Simulation summary

When the etch step (*N)HfF3 + H2O(g) → *NH + HfF3(OH)(g) (H2O breaking the last Hf-N back bond; once the site has reacted with 2 HF; Hf in place of the reacting Si atom; the site also has a dative bond to *NH2) on (0001) surface of β-Si3N4 terminated by NH2 (6.0 nm⁻²) and NH (6.0 nm⁻²) (1.50 nm² surface cell) is calculated with HSE06-D3(BJ)//r2SCAN+rVV10, the theoretical band gap of the thin slab before the reaction step, including surface states is 4.68 eV, the pre-reaction highest occupied energy level of the slab with respect to vacuum is -5.72 eV, the energy of the lowest unoccupied state of the initial slab, referenced to vacuum is -1.04 eV, the theoretical E_g (thin slab with surface states, after the step, any gaseous product desorbed) is 4.17 eV, the highest occupied energy level of the slab relative to vacuum after the reaction step and removal of any gaseous product is -4.89 eV and the vacuum-referenced energy of the slab's lowest unoccupied state after reaction and desorption of any volatile product is -0.73 eV.
We ran r2SCAN+rVV10 on the etch step (*Ge)3GeF + HF(g) → (*Ge)2GeF2 + *GeH (HF breaking the Ge-Ge back bond) on Ge(111) surface with each topmost Ge atom bonded to one H atom (1.25 nm² surface cell) (remark: its k-points omit Γ, so the gap may be too wide) and found that its theoretical band gap of the thin slab before the reaction step, including surface states is 1.48 eV, its theoretical transition-state bandgap of the thin slab with surface states is 1.43 eV and its theoretical E_g of the thin slab with adsorbed products, surface states included is 1.55 eV.
We ran HSE06-D3(BJ)//r2SCAN+rVV10 on the etch step (*O)SiF3 + HCOOH(g) → *OH + SiF3(OCHO)(g) (HCOOH breaking the last Si-O back bond; once the site has reacted with 2 HF) on amorphous SiO2 with a surface OH concentration of 4.1 × 10¹⁴ cm⁻² (Si site with initial Si-F bond lengths of 1.56, 1.57 and 1.57 Å and Si-O of 1.60 Å, cleavage of the 1.60 Å bond, 1.45 nm² surface cell) (remark: one patch of a glass that a learned potential made; one site of one small amorphous model; the saddle covers only a later part of the step; the surface is metastable, as it has a lower form) and found that its theoretical transition-state bandgap of the thin slab with surface states is 7.40 eV.
We ran r2SCAN+rVV10 on a neutral Ge atom on Si's site in clean Si(001)-2×1, calculated in a cell of four dimers (1.18 nm² cell) (remark: its k-points omit Γ, so the gap may be too wide) and found that its theoretical gap of the thin slab with its surface states (with Ge in the third atomic layer (between the dimer rows)) is 0.46 eV and its theoretical gap of the thin slab with its surface states (with Ge in the third atomic layer (under a dimer row)) is 0.47 eV.
We ran r2SCAN+rVV10 on the etch step COF2(g) → COF (on 1 O and 1 Zr) + F (on 1 Zr) (COF2 breaking its C-F bond) on bare monoclinic ZrO2(-111) (1.33 nm² cell) and found that its theoretical band gap of the thin slab before the reaction step, including surface states is 4.16 eV and its theoretical E_g of the thin slab with adsorbed products, surface states included is 4.18 eV.
When the etch step (*Si)2(*SiF)SiF + HF(g) → (*Si)2SiF2 + *SiHF (HF breaking the Si-Si dimer bond; doped with P; P in place of a subsurface Si, two bonds from the site) on (2×1) Si(100) with one fluorine atom chemisorbed on each atom of the surface dimers (1.18 nm² surface cell) is calculated with HSE06-D3(BJ)//r2SCAN+rVV10 (remark: a state is metallic, and so sensitive to the k-mesh; its electronic state is in doubt; its k-points omit Γ, so the gap may be too wide), the theoretical band gap of the thin slab before the reaction step, including surface states is 0.00 eV and the theoretical transition-state bandgap of the thin slab with surface states is 0.00 eV.
We ran r2SCAN+rVV10 on the etch step (*C)3SiH + Br(g) → (*C)3Si• + HBr(g) (Br• taking H) on 4H-SiC(0001), with one H on each top Si atom (0.98 nm² cell) (remark: on the hexagonally stacked one of this polytype's two terraces) and found that its theoretical band gap of the thin slab before the reaction step, including surface states is 2.84 eV and its theoretical E_g (thin slab with surface states, after the step, any gaseous product desorbed) is 1.74 eV.
When the etch step PF3(g) → F (on 1 Ti) + PF2 (on 1 O and 1 Ti) (PF3 breaking its P-F bond) on bare (101)-oriented anatase TiO2 surface (1.16 nm² surface cell) is calculated with HSE06-D3(BJ)//r2SCAN+rVV10, the theoretical band gap of the thin slab before the reaction step, including surface states is 4.04 eV, the pre-reaction highest occupied energy level of the slab with respect to vacuum is -8.58 eV, the energy of the lowest unoccupied state of the initial slab, referenced to vacuum is -4.54 eV, the theoretical transition-state bandgap of the thin slab with surface states is 3.15 eV and the theoretical E_g of the thin slab with adsorbed products, surface states included is 3.47 eV.
When the etch step CH3F(g) → CH3 (on 1 O) + F (on 2 Zn) (CH3F breaking its C-F bond) on bare WZ ZnO (10-10) surface (1.34 nm² surface cell) is calculated with HSE06-D3(BJ)//r2SCAN+rVV10, the theoretical band gap of the thin slab before the reaction step, including surface states is 2.51 eV, the pre-reaction highest occupied energy level of the slab with respect to vacuum is -6.72 eV, the energy of the lowest unoccupied state of the initial slab, referenced to vacuum is -4.21 eV, the theoretical transition-state bandgap of the thin slab with surface states is 2.52 eV and the theoretical E_g of the thin slab with adsorbed products, surface states included is 2.53 eV.
We ran HSE06-D3(BJ)//r2SCAN+rVV10 on a neutral O atom on C's site in 4H-SiC(000-1) covered by adsorbed hydrogen (0.98 nm² supercell) (remark: includes a rearrangement of the surface; its k-points omit Γ, so the gap may be too wide) and found that its theoretical gap of the thin slab with its surface states (with O in the top atomic layer) is 3.71 eV, its highest occupied level of the slab (with O in the top atomic layer, relative to vacuum) is -4.80 eV, its lowest unoccupied level of the slab (with O in the top atomic layer, relative to vacuum) is -1.09 eV, its theoretical gap of the thin slab with its surface states (with O in the third atomic layer) is 1.46 eV, its highest occupied level of the slab (with O in the third atomic layer, relative to vacuum) is -1.96 eV and its lowest unoccupied level of the slab (with O in the third atomic layer, relative to vacuum) is -0.50 eV.
We ran HSE06-D3(BJ)//r2SCAN+rVV10 on the etch step *OH + *OH → *O + H2O(g) (H2O forming from OH and a neighbouring OH; once the site has reacted with 2 HCl) on bare MgO(100) (1.41 nm² cell) (remark: the saddle covers only a later part of the step) and found that its theoretical transition-state bandgap of the thin slab with surface states is 4.10 eV.
We ran HSE06-D3(BJ)//r2SCAN+rVV10 on a neutral Y atom on Al's site in AlN(11-20) (clean surface) (1.07 nm² supercell) (remark: its k-points omit Γ, so the gap may be too wide) and found that its theoretical gap of the thin slab with its surface states (with Y in the third atomic layer) is 4.69 eV, its highest occupied level of the slab (with Y in the third atomic layer, relative to vacuum) is -6.46 eV, its lowest unoccupied level of the slab (with Y in the third atomic layer, relative to vacuum) is -1.78 eV, its theoretical gap of the thin slab with its surface states (with Y in the fourth atomic layer) is 4.62 eV, its highest occupied level of the slab (with Y in the fourth atomic layer, relative to vacuum) is -6.46 eV and its lowest unoccupied level of the slab (with Y in the fourth atomic layer, relative to vacuum) is -1.84 eV.